Simulation summary

B2 AuZn (Pm-3m), (110) surface, 11.2 Å film | WC (remark: doubtful: it includes the strain energy of another functional's geometry) | surface energy σ 1.2 J m⁻²
InAgCs<sub>2</sub>Br<sub>5</sub>Cl (I4mm) | HSE06 hybrid DFT | calculated VBM–CBM gap 1.3 eV
Fe<sub>4</sub>Cr<sub>3</sub> (C2/m) | SevenNet-0 (machine-learned potential) | polycrystalline shear modulus in the Voigt-Reuss-Hill approximation 42.53 GPa | E<sub>Hill</sub> 115.1 GPa
Ni<sub>2</sub>Y<sub>2</sub>Ge, (100) slab, ~8 Å thick, indexed on the ordered crystal's axes | DFT (PBEsol) | work function Φ 3.6 eV